DFT results

Sr7PbO8 in Fm-3m / vdW-DF-C09 (remark: doubtful: it includes the strain energy of another functional's geometry) / mixing enthalpy with respect to Pbcm PbO and Pbcm SrO: -10.73 meV/atom